With PBEsol on HSE06 geometries, we obtain for a Si dangling bond (backed by two Si and one Ge, a model of the Pb1 centre) with added OH (charge 0; 0.2 Å into the amorphous SiO2 from the interface; nearest its centre are O at 0.5 Å, H at 1.0 Å and Si at 1.3 Å) in a stack of SiO2 on Si0.75Ge0.25(001) pseudomorphic to Si (remark: atoms' shifts narrowly missed their lab check; one small model of the interface; the alloy is an ordered stand-in) an initial-state Ge 2p binding-energy shift caused by the defect (one atom 3.2 Å from the defect's centre) of -0.05 eV, an initial-state Si 2p binding-energy shift caused by the defect (one atom 3.2 Å from the defect's centre) of 0.13 eV, an initial-state O 1s binding-energy shift caused by the defect (one atom 3.3 Å from the defect's centre) of 0.11 eV, an initial-state Si 2p binding-energy shift caused by the defect (one atom 3.5 Å from the defect's centre, the lower in value of 2 sorts there) of -0.05 eV, an initial-state Si 2p binding-energy shift caused by the defect (one atom 3.5 Å from the defect's centre, the higher in value of 2 sorts there) of 0.17 eV and an initial-state O 1s binding-energy shift caused by the defect (one atom 3.5 Å from the defect's centre, the lower in value of 2 sorts there) of -0.14 eV.